Simulation summary

crystal	space group	system	theory	n(0) (IPA)	independent-particle birefringence Δn in the long-wavelength limit	measured
ordered Cd<sub>0.5</sub>Zn<sub>0.5</sub>GeP<sub>2</sub>	I-4, No. 82	gap: HSE06, wavelength: 589, thickness: 500	r²SCAN+rVV10 with independent particles and HSE06's gap, at long wavelengths	3.16	0.024	-
Cs<sub>2</sub>IrOCl<sub>5</sub>	Cmcm, No. 63	gap: HSE06, wavelength: 589, thickness: 500	r²SCAN with independent particles and HSE06's gap, at long wavelengths	1.85	0.063	-
thortveitite-type Sc<sub>2</sub>Si<sub>2</sub>O<sub>7</sub>	-	gap: HSE06, wavelength: 589, thickness: 500	r²SCAN with independent particles and HSE06's gap, at long wavelengths	1.76	0.058	refractive index = 1.785 (at 589 nm, middle principal value)